First-principles data

At the ωB97X-D3(BJ) level, the transition structure for formation of WHBr4 and SiHBrCl2 via gas-phase ligand exchange of WBr5 with SiH2Cl2 (doublet-state reaction) shows a Si-Br distance (forming bond) of 2.39 Å and a MBO of the forming Si–Br bond of 0.80.

According to ωB97X-D3(BJ), the product complex of the gas-phase ligand exchange SiBr3CH3 + Al(CH3)3 → SiBr2(CH3)2 + Al(CH3)2Br (singlet) has a Si–Br distance (bond broken in the reaction) of 3.92 Å, a Mayer bond order of the Si–Br bond broken in the reaction of 0.03, an Al–C distance (bond broken in the reaction) of 4.00 Å, a Mayer bond order of the Al–C bond broken in the reaction of 0.00, a r(Si–C) for the bond made in the reaction of 1.84 Å and a Mayer bond order for the silicon–carbon bond established in the course of the reaction of 1.20.